[r2SCAN] BeZn₃S₄ (P3m1, No. 156), P replacing S (PS) (site 2 of 4), 1 in every 16 substituted: substitution energy = 2.97 eV
[PBE+D3(BJ)] ordered Mg₀.₅Zn₀.₅Br₂ (P2/m, No. 10), free-standing 2D crystal, thickness of 2 layers: mean distance to the nearest neighbour = 2.640 Å, height between the outermost atoms = 9.306 Å, mean spacing of the layers = 6.274 Å
[r2SCAN] cubic K₂SiF₆ (Fm3̄m, No. 225), neutral F vacancy (VF), 36-atom supercell, elemental reference states: defect formation energy = 6.62 eV
[optB88-vdW] TiPdGe (P6̄2m, No. 189), (101̄0) surface, 15.1 Å thick: work function = 4.70 eV
[PBE] ordered Hf₀.₂Ti₀.₈Se₂ (P3̄m1, No. 164), Sb replacing Ti (SbTi) (site 2 of 2), 1 in every 12 substituted: density of states within about 0.4 eV of the Fermi level = 0.303 states/eV per atom
[PBE] Sn₃S₃Te₂Se, free-standing 2D crystal (remark: doubtful: the cell and its end members may not have kept one structure): energy of mixing from SnSSe and SnSTe as such sheets = -0.168 meV/atom
[PET-OMat-S (machine-learned potential)] ordered MoS₀.₅Se₁.₅ (P3m1, No. 156), neutral S interstitial (Sᵢ), 24-atom supercell, elemental reference states (remark: doubtful: it includes the strain energy of another functional's geometry): defect formation energy = 2.61 eV
[PBE] CuPt-ordered InP₀.₅As₀.₅ (R3m, No. 160), (112̄0) surface, 4.2 Å thick (remark: doubtful: it includes the strain energy of another functional's geometry): surface energy = 0.41 J/m2
[LDA] BiYO₂Te (I4mm, No. 107): volume = 18.6 Å³/atom
[PBE+D3(BJ)] Al₂InGa₉Se₃S₉ (P31m, No. 157) (remark: doubtful): mean electron mass = 0.20 m_e
[PBEsol] CoNi₂Si₆ (Immm, No. 71), neutral Co vacancy (VCo), 36-atom simulation cell: density of states within about 0.4 eV of the Fermi level = 0.244 states/eV per atom
[r2SCAN] Sc₆YGaN₈ (P1̄, No. 2): mean distance from Ga to its 6 nearest neighbours = 2.262 Å
[r2SCAN] MoPt2-type VPt₂, (001) surface, 12.6 Å thick (remark: doubtful: it includes the strain energy of another functional's geometry): surface energy = 2.46 J/m2
[r2SCAN] ordered Ba₀.₅Sr₀.₅F₂ (R3̄m, No. 166), K replacing Ba (KBa), 1 in every 4 substituted: theoretical widest gap near the Fermi level = 7.372 eV, theoretical gap between filled and empty levels = 0.000 eV
[r²SCAN+rVV10] ZrCl3 (P63/mcm), under +1.6% of biaxial strain in the (0001) plane (remark: doubtful: the k-points may have missed a band edge, or a crossing of bands): density of states within about 0.4 eV of the Fermi level = 0.281 states/eV per atom
[PBEsol] InGaAlSb₃ (P3m1, No. 156), (112̄0) surface, 8.9 Å thick: theoretical band gap = 0.67 eV
[HSE06@PBE] BaS (P63/mmc): theoretical smallest direct gap = 3.388 eV; vs lab value: BaS (phase not stated): smallest direct gap 3.94 eV (2 K, at X)
[PBEsol] Fe₂Co₄Ni (C2/m, No. 12), (100) surface, 14.9 Å thick: net moment = 1.78 μB/atom
[PBE] IrRh₅, slab cut parallel to the (100) plane, slab thickness ca. 13 Å, Miller indices {111} in the underlying cubic lattice, Pt substitution at the outermost Rh positions (remark: doubtful): density of states within about 0.2 eV of the Fermi level = 1.426 states/eV per atom
[PBEsol] YSc₂N₃ (P2/m, No. 10), neutral N vacancy (VN) (site 3 of 4), 24-atom simulation cell: theoretical widest gap near the Fermi level = 0.319 eV, theoretical gap between filled and empty levels = 0.000 eV
[HSE06] BaSi₆N₈O (Cm, No. 8), Ga replacing Si (GaSi) (next to 3 N and 1 O), 1 in every 12 substituted: theoretical widest gap near the Fermi level = 4.739 eV, theoretical gap between filled and empty levels = 0.150 eV, net spin moment of the cell = 0.999 μB, largest spin moment on one atom = 0.194 μB
[PBEsol] ordered Cd₀.₅Zn₀.₅S (P3m1, No. 156), (112̄0) surface, 5.9 Å thick: electron affinity = 3.86 eV
[LDA] RbC₈ (P6/mmm, No. 191), (101̄0) surface, 4.3 Å thick: work function = 4.41 eV
[PET-MAD-S 1.6 (machine-learned potential)] Cd₃SSeTe (Cm, No. 8): shear modulus (Hill average) = 14.01 GPa, Young's modulus (Hill average) = 38.24 GPa